First-principles data

- a parallel bilayer of WSi2N4 in AbBcBbA BcCaCcB stacking, under a vertical pressure of 2 GPa, sites lettered from the bottom, anions in capitals: LDA (remark: not checked against measurements) interlayer spacing between the facing atomic planes 2.801 Å, electrostatic potential step (vacuum above minus below) 221.5 mV, interlayer shear mode of rigid layers 18.9 cm-1, interlayer breathing mode of rigid layers 34.2 cm-1, mean electrostatic potential at the upper layer's atoms minus the lower's 215.6 mV
- Zn2SnO4 (P4122) with W on 12.5% of the Zn sites (3.1×10²¹ cm⁻³), periodic array of neutral dopants, site beside 6 O, at the undoped r2SCAN lattice, site symmetry 2, no spin-orbit coupling: r²SCAN (remark: the same calculation in HSE06 missed its lab check) optical effective mass along c (undoped host with as many electrons in rigid bands) 0.580 m_e, optical effective mass perpendicular to c (undoped host with as many electrons in rigid bands) 0.596 m_e